{"compound": "CsAgTe", "space_group": "R-3", "system": "(10-11) surface", "method": "r²SCAN+rVV10", "E_vac − E_VBM [eV]": 3.67}
{"compound": "Y2MgGeO6", "space_group": "P21/c", "system": "(112) surface", "method": "DFT-r2SCAN", "E_vac − E_VBM [eV]": 6.66}
{"compound": "Al₂GaN₃(112̄0) surface", "space_group": "P6₁", "method": "DFT-r2SCAN", "E_vac − E_VBM [eV]": 5.80}
{"compound": "Al₄GeO₈(201̄) surface", "space_group": "C2/m", "method": "DFT-r2SCAN", "E_vac − E_VBM [eV]": 8.43}